DFT results

Within scalar-relativistic MP2, a free pair of neutral molybdenum and lutetium atoms (lowest electronic state found, head-on collision, by centre-of-mass energy) (remark: not checked against measurements; less sure, as one determinant describes the pair poorly) is found to have a r_min at 1 eV of 1.814 Å.